DFT results

Task: estimate the HSE06 ΔSCF on r2SCAN+rVV10 geometries result for a surface Hf atom (bonded to 6 O, and to O of the adsorbate; 1.6 Å below the adsorbate-free surface's top heavy atom; one of 2 alike) beside the adsorbed product of the step O-Si(OEt)3* + H2O → O-Si(OH)(OEt)2* + EtOH (earlier: Si(OEt)4 binds at O-H and loses OEt as EtOH) on hydroxylated monoclinic HfO$_{2}$($\bar{1}$11) surface (2.3 terminal OH/nm², 2.3 bridging OH/nm²) (coverage 0.76 per nm²) (remark: its lab check passed, but had no case like this; its calibration, in a metal, may not carry over; the product may have lower forms; less sure for a transition metal in a compound).
Answer: core-level Hf 4f7/2 binding energy (from the vacuum level of the adsorbate-free surface, calibrated to one measured line) 21.51 eV